DFT results

When CaInGaO4 in Pnma is calculated with HSE06, the theoretical minimum direct band gap is 4.28 eV, the theoretical density is 6.03 g cm⁻³ and the decomposition energy (negative if stable) is 43 meV atom⁻¹.
When SbB3N3 in P-3, No. 147 is calculated with HSE06, the theoretical minimum direct band gap is 1.43 eV.
When InNbMoTe4 in Pbcm, No. 57 is calculated with HSE06, the theoretical minimum direct band gap is 0.51 eV, the theoretical density is 6.61 g cm⁻³ and the decomposition energy (negative if stable) is 76 meV atom⁻¹.
When PbGeTe2 in R3m, No. 160 is calculated with HSE06, the theoretical minimum direct band gap is 1.10 eV.